When an In atom (neighbours O at 2.06, 2.10, 2.15, 2.19 and 2.21 Å; nearest metal Ga at 2.99 Å; 2.48 Å from the defect) at an O vacancy (charge +1; the missing O was bonded to 1 In, 1 Ga and 1 Zn; nearest metals Zn at 1.7 Å, Ga at 2.1 Å, In at 2.5 Å, Ga at 3.2 Å and Ga at 3.5 Å) in amorphous InGaZnO4 (cooled at 270 K/ps) is calculated with LAK on r2SCAN geometries (remark: not checked against measurements; a learned potential made the glass; the isotropic part lacks core polarization; this form is never the stable one in HSE06), the isotropic part of the ¹¹⁵In hyperfine tensor is 26.0 MHz, the ¹¹⁵In A-tensor principal value (smallest by absolute value) is 14.0 MHz, the principal value of A(¹¹⁵In) with the second-largest magnitude is 15.0 MHz and the principal hyperfine parameter Aii of ¹¹⁵In (largest in magnitude) is 48.0 MHz. When wurtzite AlN with Mg on 12.5% of the cation sites and Hf on 12.5% of the cation sites (stress-free, one quasi-random Al36Mg6Hf6N48 cell, single domain) is calculated with r2SCAN+rVV10 (remark: not checked against measurements), the piezoelectric coefficient e33 is 2.43 C/m², the piezoelectric coefficient e31 is -0.75 C/m², the piezoelectric coefficient e15 is -0.27 C/m² and the effective e31 of a clamped film is -1.95 C/m².